| compound | space group | system | functional | remark | result |
|---|---|---|---|---|---|
| LaYLu2O6 | Pm | +1% uniaxial strain along [100] | r2SCAN | doubtful: the result may have an error that comes from the set-up or the analysis | maximum first-shell Lu–neighbour separation r_max 2.558 Å |
| LuLaTe6 | Amm2 | -1.2% uniaxial strain along [100] | PBE+D3(BJ) | - | maximum first-shell Lu–neighbour separation r_max 3.269 Å; mean lateral strain ε_lat 0.444 % |
| LuYO3 | P3m1 | +1% biaxial strain in the (0001) plane | PBEsol | doubtful | maximum first-shell Lu–neighbour separation r_max 2.180 Å |
| La2YLuO6 | Pm | +1.5% uniaxial strain along [100] | PBE | - | maximum first-shell Lu–neighbour separation r_max 2.381 Å; mean lateral strain ε_lat -0.366 % |
| LuScSi2O7 | C2 | -2.25% uniaxial strain along [100] | PBE | - | maximum first-shell Lu–neighbour separation r_max 2.290 Å; mean lateral strain ε_lat 0.752 % |
| LuGaPAs | Pmm2 | +1.6% biaxial strain in the (010) plane | PBEsol | - | maximum first-shell Lu–neighbour separation r_max 2.716 Å; perpendicular strain ε_⊥ along the (010) normal -1.315 % |
| LaLuO3 | Pnma | -1.5% uniaxial strain along [010] | PBE | - | maximum first-shell Lu–neighbour separation r_max 2.220 Å; mean lateral strain ε_lat 0.410 % |
| LuYNi2In | Amm2 | +3% biaxial strain in the (100) plane | PBEsol | - | maximum first-shell Lu–neighbour separation r_max 2.836 Å; perpendicular strain ε_⊥ along the (100) normal -2.955 % |